Computed values

As1 Cu2 O7 V1 (Cm) by r2SCAN and HSE06 -> 46 component of the elastic stiffness tensor in Voigt notation 19.5 GPa
Zr3NiRhPdAl3 (P-6) by r²SCAN -> critical temperature T_c (Coulomb pseudopotential μ* = 0.10) 0.00 K, critical temperature T_c (Coulomb pseudopotential μ* = 0.16) 0.00 K
C2 Pr1 Rh1 (Amm2), conduction electrons by r2SCAN + SOC (remark: The undoped crystal's own electrons and holes change the coefficient by 10 μV/K or more up to 10²¹ per cm³ at 300 K, up to 10²¹ at 600 K and up to 10²¹ at 900 K, and the second set's often at heavier doping and lower temperature too. Those values hang on the overlap, and on giving electrons and holes the same relaxation time. r2SCAN can close a real gap) -> Seebeck coefficient α for a doping density of 1e+18/cm³ at 600 K -14 μV/K, Seebeck coefficient α for a doping density of 1e+19/cm³ at 600 K -14 μV/K, Seebeck coefficient α for a doping density of 1e+20/cm³ at 600 K -14 μV/K, Seebeck coefficient α for a doping density of 1e+21/cm³ at 600 K -16 μV/K
Ag2InGaTe4 (I-42m) by HSE06 + SOC -> σ/τ (undoped, 300 K) 0.00013 ×10¹⁸ per Ω m s, σ/τ (undoped, 600 K) 0.028 ×10¹⁸ per Ω m s, σ/τ (undoped, 900 K) 0.23 ×10¹⁸ per Ω m s
Ag1 Ge1 In1 Te4 (I-4), conduction electrons by HSE06 + SOC -> Seebeck coefficient α for a doping density of 1e+18/cm³ at 300 K -438 μV/K, Seebeck coefficient α for a doping density of 1e+19/cm³ at 300 K -250 μV/K, Seebeck coefficient α for a doping density of 1e+20/cm³ at 300 K -119 μV/K, Seebeck coefficient α for a doping density of 1e+21/cm³ at 300 K -49 μV/K
beta-In(IO3)3 by r2SCAN+rVV10 -> high-frequency edge of the phonon DOS 858 cm^-1, highest Γ-point LO phonon wavenumber 846 cm^-1, arithmetic mean of the phonon frequencies 349 cm^-1, Debye temperature from the mean phonon frequency 669 K, widest gap in the phonon density of states 249 cm^-1, ZPVE 64.9 meV/atom
Cr1 Mn2 Se6 V1 (R3), temp. 600 K by r²SCAN -> frequency at 50% cumulative lattice thermal conductivity for 100 nm grains 58 cm^-1, frequency at 90% cumulative lattice thermal conductivity for 100 nm grains 125 cm^-1
Bi2 O4 Zn1 (C2/m) by r2SCAN+rVV10 -> percent expansion of the a axis for 1% volume expansion 0.24, Δb/b (%) per 1% ΔV/V 0.17, Δc/c_0 in percent at a ΔV/V_0 of 1% 0.55